rev-vdW-DF2//r2SCAN+rVV10 gives the reaction O-H* + Hf(NMe2)4 → O-Hf(NMe2)3* + HNMe2 (Hf(NMe2)4 = tetrakis(dimethylamido)hafnium) at a full inhibitor layer of 1-octanethiol (bound by OctSH + OH* → C8H17S* + H2O; 4.2 per nm²), less one molecule per cell, on amorphous HfO2 with 6.7 OH/nm² (A = 1.19 nm² per cell) (remark: not checked against measurements; an unconfirmed saddle; one patch of a glass that a learned potential made) a transition-state energy relative to the separated reactants of 1.07 eV, a transition-state energy relative to the adsorbed state of 1.76 eV and an inhibitor-induced shift in transition-state energy (inhibited minus uninhibited surface, each at its best site) of 2.73 eV.